Simulation summary

r2SCAN meta-GGA predicts that Y2Au4InGa3 (P-4m2) (remark: metallic, and in good metals electrons carry most of the heat) has a bulk over shear modulus of 3.75, a longitudinal sound speed of 3.67 km/s, a transverse sound speed of 1.63 km/s, a mean sound speed of 1.83 km/s, a Debye temperature of 200 K and a minimum lattice thermal conductivity of 0.52 W/(m K). r2SCAN meta-GGA gives SrCuOSe (No. 186) (remark: metallic, and in good metals electrons carry most of the heat) a bulk over shear modulus of 2.64, a longitudinal sound speed of 4.28 km/s, a transverse sound speed of 2.15 km/s, a mean sound speed of 2.41 km/s, a Debye temperature of 265 K and a minimum lattice thermal conductivity of 0.65 W/(m K).